Crystal  Symmetry  Functional  Result
Ga1 Pt1 Rh4 Zn2  P4/mmm  r2SCAN meta-GGA  plasma frequency 4.34 eV; RMS Fermi velocity 3.34 ×10⁵ m/s; interconnect figure of merit ρλ 9.72 ×10⁻¹⁶ Ω m²; minimum plasma energy ħω_p 4.17 eV; ħω_p (max) 4.42 eV; resistivity scaling figure of merit ρλ for the best axis 9.45 ×10⁻¹⁶ Ω m²
C18H14Cl4N2O6  P-1  r2SCAN+rVV10  K/μ 2.93; longitudinal sound velocity 4.04 km/s; shear wave velocity 1.96 km/s; mean acoustic wave velocity 2.20 km/s; θ_Debye 296 K; minimum lattice contribution to the thermal conductivity 0.91 W/m-K
Cu3 Mg1 Zn9  C2/m  r2SCAN meta-GGA  DOS at EF 0.26 per eV per atom
Co4 Ir1 Rh1  Immm  r2SCAN meta-GGA  cobalt site moment 2.10 Bohr magnetons; rhodium site moment 0.85 Bohr magnetons; iridium site moment 0.78 Bohr magnetons
YSc3Zr2N6  C2/m  r2SCAN meta-GGA  plasma frequency 5.25 eV; RMS Fermi velocity 8.14 ×10⁵ m/s; interconnect figure of merit ρλ 15.0 ×10⁻¹⁶ Ω m²; minimum plasma energy ħω_p 5.10 eV; ħω_p (max) 5.35 eV; resistivity scaling figure of merit ρλ for the best axis 14.2 ×10⁻¹⁶ Ω m²
La4Os6O19  I23  r2SCAN meta-GGA  fractional change in magnetic moment per fractional change in volume -0.42; bulk modulus (K) 144 GPa
As4 La2 Rh3 Ru1  P-4m2  r2SCAN meta-GGA  optical reflectivity R at 450 nm 42 %; optical reflectivity R at 550 nm 47 %; optical reflectivity R at 633 nm 50 %; optical reflectivity R at 650 nm 49 %
Np1 O6 Y2  P4_2/mnm  HSE06 hybrid DFT  calculated Eg^dir 3.72 eV